When SrMnIrSi2 (I-4m2) is calculated with r²SCAN, the real part of the dielectric constant at a wavelength of 633 nm is 3.9 and the dielectric loss factor ε″ at 633 nm wavelength is 15.
We ran r²SCAN on Ti3Rh4Au (R-3m) and found that its real part of the dielectric constant at a wavelength of 633 nm is 13 and its dielectric loss factor ε″ at 633 nm wavelength is 21.